| compound | symmetry | system | functional | remark | result |
|---|---|---|---|---|---|
| Tl2HgSiSe4 | No. 121 | external pressure of 2 GPa | r²SCAN+rVV10 | - | calculated minimum vertical band gap 1.062 eV |
| Ba2RuInO6 | No. 225 | - | DFT-r2SCAN | not the ground state | formation energy from the elements -2.21 eV atom⁻¹ |
| HfNbS2Te2 | No. 156 | - | r²SCAN+rVV10 | - | D_calc 6.499 g/cm³; average nearest-neighbor distance 2.621 Å; a 3.653 Å; lattice parameter c 13.06 Å; avg. NN distance at the Nb site (6 neighbors) 2.665 Å |
| CsLiMnTe2 | No. 119 | - | PBEsol+U | not the ground state | directional harmonic mean hole mass ⟨1/m_h*⟩⁻¹ 0.469 m0; largest on-site spin moment 4.533 μB |
| BSi2As | No. 122 | external pressure of 3 GPa | DFT-HSE06 | - | calculated band-gap energy 0.57 eV |
| Sr2FeO2Cl2 | I4/mmm | - | DFT-PBEsol | - | volume 17.1 Å3/atom |
| TaMo2VSi4 | No. 25 | - | r²SCAN+D3(BJ)+SOC | - | calculated band-gap energy 0.00 eV |
| zincblende BeSe | - | strained +2.25% in shear between [001] and [110] | r²SCAN-L | - | strain energy E_s 1.839 meV atom⁻¹; shear stress component 1.528 GPa |